DFT results

Crystal	System	Method	Remark	Result
amorphous InGaZnO4 (cooled at 270 K/ps)	O atom (bonded to 2 In and 1 Zn; 2.28 Å from the defect) at an O vacancy holding one H (charge +1; as H on metal; the missing O was bonded to 1 In and 3 Zn; nearest metals Zn at 1.9 Å, Zn at 2.3 Å, In at 2.6 Å, Zn at 2.9 Å and Ga at 3.2 Å)	LAK on r2SCAN geometries	such values missed their lab check; a learned potential made the glass; includes a lasting rearrangement of the glass	NQCC C_Q for ¹⁷O 5.20 MHz
non-crystalline Ga-Zn oxide of metal composition Ga:Zn = 5:1	O atom (bonded to 2 Ga and 1 Zn; 3.19 Å from the defect) at an O vacancy holding one H (charge -1; as H on metal; the missing O was bonded to 2 Ga and 1 Zn; nearest metals Ga at 1.2 Å, Ga at 1.8 Å, Zn at 2.5 Å, Ga at 3.3 Å and Ga at 3.3 Å)	DFT-r2SCAN	such values missed their lab check; a learned potential made the glass; metals trap two of the electrons, and in HSE06 such forms are almost never as stable as charge +1	NQCC C_Q for ¹⁷O 5.55 MHz; asymmetry parameter η of the electric field gradient tensor 0.36
amorphous In-Ga-Zn-O (In:Ga:Zn = 2:1:2)	O atom (neighbours Ga at 1.97 Å (which has 3 O), Zn at 2.01 Å (4 O), In at 2.15 Å (4 O), In at 2.32 Å (6 O); 2.5 Å from the defect) at an O vacancy (charge 0; the missing O was bonded to 1 In, 1 Ga and 1 Zn; nearest metals Ga at 1.5 Å, Zn at 1.6 Å, In at 2.2 Å, Zn at 3.3 Å and Zn at 3.4 Å)	LAK on r2SCAN geometries	such values missed their lab check; a learned potential made the glass	NQCC C_Q for ¹⁷O 1.73 MHz; asymmetry parameter η of the electric field gradient tensor 0.44
am-Ga2O3	O atom (bonded to 2 Ga; to 3 Ga without the defect; 1.92 Å from the defect) at interstitial H (charge +1; as a hydroxyl; nearest metals Ga at 2.4 Å, Ga at 2.5 Å, Ga at 2.7 Å, Ga at 3.1 Å and Ga at 3.3 Å)	LAK on r2SCAN geometries	such values missed their lab check; a learned potential made the glass; includes a lasting rearrangement of the glass	NQCC C_Q for ¹⁷O 5.26 MHz